{"formula": "TaSiC2", "sg": "P63mc", "case": "+4.5% uniaxial strain along [1-100]", "xc": "DFT (PBE)", "V/N [A^3/atom]": 12.8}
{"formula": "Ga3PAs2", "sg": "P63mc", "xc": "GFN1-xTB (tight binding)", "V/N [A^3/atom]": 23.5}
{"formula": "AuMnVF6 (gold manganese vanadium fluoride)", "sg": "P42nm", "xc": "PBE+U", "V/N [A^3/atom]": 14.7}
{"formula": "CsAgMnO3", "sg": "Cmcm", "xc": "PBE+U", "V/N [A^3/atom]": 16.2}